Simulation summary

Within PBE, AlHfCN in R3m is found to have a calculated band gap of 0.00 eV.
CdPbSnSe₃ in P3m1 was studied in PBEsol, where its lowest optical phonon at the zone centre (negative if imaginary) equals 55.37 cm⁻¹.
Within PBEsol on HSE06 bands + spin-orbit coupling, AlB2N3 in I-4m2 (-0.8% biaxial strain in the (001) plane) is found to have an electron mobility at 300 K (mean over directions) of 515.6 cm²/(V s), an electron mobility at 300 K (in the strained plane, on average) of 464.1 cm²/(V s), an electron mobility at 300 K (normal to the strained plane) of 618.4 cm²/(V s), a hole mobility at 300 K (mean over directions) of 78.94 cm²/(V s), a hole mobility at 300 K (in the strained plane, on average) of 86.63 cm²/(V s) and a hole mobility at 300 K (normal to the strained plane) of 63.56 cm²/(V s).
Within r2SCAN, B2 IrAl in Pm3̄m (at 8 GPa) is found to have a mean Fermi velocity of 4.394 10⁵ m/s, a Drude plasma energy (mean over directions) of 4.381 eV and a resistivity times mean free path, ρλ (mean over directions) of 24.08 10⁻¹⁶ Ω m².